Calculated properties

GdAgZnP₂ (P3m1); r2SCAN; G 40 GPa; Young's modulus of elasticity 103 GPa
TiGeSi (Fdd2); r2SCAN; G 106 GPa; Young's modulus of elasticity 253 GPa